With DFT-r2SCAN, we obtain for GeH2K2S4Zn (space group P-1) a ρ_calc of 2.58 g cm⁻³, a formation energy with respect to competing phases of 23 meV atom⁻¹ and an energy of cohesion of 3.19 eV per atom.

Calculations on Li2O3Si (space group Cmc21) with DFT-r2SCAN yield a ρ_calc of 2.55 g cm⁻³, a formation energy with respect to competing phases of -42 meV atom⁻¹ and an energy of cohesion of 5.46 eV per atom. As measured, it has a density of 2.52 g/cm³ (298 K).

With DFT-r2SCAN, we obtain for IrNiTb2 (space group P21/m) a ρ_calc of 11.39 g cm⁻³, a formation energy with respect to competing phases of 14 meV atom⁻¹ and a D(EF) of 0.50 per eV per atom.

With DFT-r2SCAN, we obtain for Nb2Ru (space group P-3m1) a ρ_calc of 9.71 g cm⁻³, a formation energy with respect to competing phases of -8 meV atom⁻¹, an energy of cohesion of 6.66 eV per atom and a D(EF) of 0.42 per eV per atom.

With r²SCAN+rVV10, we obtain for Cu16Mg8PtGe7Te32 (space group I-42m) a ρ_calc of 5.57 g cm⁻³, a formation energy with respect to competing phases of 67 meV atom⁻¹ and an energy of cohesion of 3.35 eV per atom.

Calculations on AlLaMgPd2 (space group P4/nmm) with DFT-r2SCAN yield a ρ_calc of 6.45 g cm⁻³, a formation energy with respect to competing phases of 18 meV atom⁻¹, an energy of cohesion of 4.26 eV per atom and a D(EF) of 0.59 per eV per atom.

Calculations on Co6FeMn (space group Amm2) with r²SCAN+rVV10 yield a ρ_calc of 8.57 g cm⁻³, a formation energy with respect to competing phases of 11 meV atom⁻¹, an energy of cohesion of 4.90 eV per atom and a D(EF) of 0.69 per eV per atom.

With DFT-r2SCAN, we obtain for Fe5Ga2Si (space group P4/mmm) a ρ_calc of 7.64 g cm⁻³, a formation energy with respect to competing phases of 116 meV atom⁻¹, an energy of cohesion of 4.26 eV per atom and a D(EF) of 0.47 per eV per atom.

With DFT-r2SCAN, we obtain for Pt8Te (space group I4/mmm) a ρ_calc of 19.50 g cm⁻³, a formation energy with respect to competing phases of 118 meV atom⁻¹, an energy of cohesion of 5.27 eV per atom and a D(EF) of 0.94 per eV per atom.

With DFT-r2SCAN, we obtain for SmHfF7 (space group P21/c) a ρ_calc of 5.43 g cm⁻³ and a formation energy with respect to competing phases of 15 meV atom⁻¹.

Calculations on AsGe3LiTe5 (space group R3m) with r²SCAN+rVV10 yield a ρ_calc of 5.93 g cm⁻³, a formation energy with respect to competing phases of 43 meV atom⁻¹ and an energy of cohesion of 3.12 eV per atom.

With DFT-r2SCAN, we obtain for CuSbF6 (space group R-3) a ρ_calc of 4.18 g cm⁻³, an energy of cohesion of 3.64 eV per atom and a D(EF) of 0.17 per eV per atom.